formula, space group, system, functional, result
In₂AlN₂Sb, Imm2, -, GGA-PBE, V/N 19.5 Å³ per atom
Nb₃TiO₈, Cmmm, uniaxial strain ε = -3% along [010], MACE-MPA-0 (machine-learned potential), V/N 11.7 Å³ per atom
FeTaSe₄, -, "two-dimensional (2D) nanosheet, uniaxially strained by +2.4% along a shortest lattice vector", r2SCAN meta-GGA, theoretical energy gap 0.00 eV
CoCuInSb, Pmn2₁, -1.2% equibiaxial strain in (001), GGA-PBE, maximum first-shell bond length around antimony 2.722 angstrom; lattice strain perpendicular to the (001) planes 1.130 %